Computed values

Crystal, Space group, System, Theory, Remark, Result
cubic Hf₄IrNi, F4̄3m, -, "r2SCAN, with independent particles", -, thin-film extinction coefficient (k) at λ = 248 nm 2.22; film n at 248 nm 2.21
HoFeRu, Imma, -, r²SCAN, -, K0 136 GPa
orthorhombic Gd₂MoO₆, P2₁2₁2₁, temperature: 300, Boltzmann equation in the hybrid HSE06, without scattering by spins, mean phonon thermal conductivity at 300 K from Boltzmann transport with the HSE06 hybrid functional 2.64 W/m·K; smallest principal value of the lattice thermal conductivity tensor at 300 K (HSE06) 2.54 W/m·K; anisotropy factor κ_lat(max)/κ_lat(min) at T = 300 K from the BTE with the HSE06 hybrid functional 1.07
hexagonal YGaO3, P63cm, -, r2SCANh, -, heat of formation -3.02 eV/atom
orthorhombic B₄NiZr, Cmmm, -, r²SCAN, -, heat of formation -0.60 eV/atom
trigonal HNSc₂, P3m1, -, r2SCAN+rVV10, -, volume 12.1 A^3/atom
Ag2HgGeSe3S, Cm, (001) surface, r²SCAN, -, surface energy γ 0.25 J/m2
tetragonal GaInTe₄Zn, I4̄, -, r2SCAN's bands fitted to HSE06's (with spin-orbit coupling), -, band gap used in the calculation (HSE06 with spin-orbit coupling) 1.52 eV